DFT results

FeCo2Ni2 (R3m)
functional: DFT-LDA
average DOS within approximately ±0.2 eV of the Fermi level: 1.347 states/eV per atom
spin polarisation near the Fermi level: -40.50 %
largest single-site spin moment (m_max): 1.937 μB

In2VCl5Br (I4mm)
functional: DFT (PBEsol)
net magnetic moment μ: 0.1 μB/atom

CaLa2MnO6 (R-3)
functional: PBEsol+DMFT
largest long-lived d-shell local moment in the paramagnetic state: 2.951 μB
largest instantaneous d-shell moment m_inst: 3.151 μB

BaP2HfO6 (R-3m), in the BaB2HfO6 lattice
functional: LC-ωPBE
remark: doubtful: a control may not isolate what it is meant to, or may not be quite as described
calculated VBM–CBM gap: 10.2 eV